| Crystal | System | Method | Remark | Quadrupole interaction constant C_Q of the ⁷¹Ga nucleus [MHz] |
|---|---|---|---|---|
| amorphous InGaZnO4 of low density (5.53 g/cm³) | Ga atom (bonded to 4 O; 2.92 Å from the defect) at interstitial H (charge +1; as a hydroxyl; nearest metals Zn at 2.4 Å, In at 2.6 Å, In at 2.7 Å, Ga at 2.9 Å and In at 3.4 Å) | LAK on r2SCAN geometries | such values missed their lab check; a learned potential made the glass; includes a lasting rearrangement of the glass | -12.3 |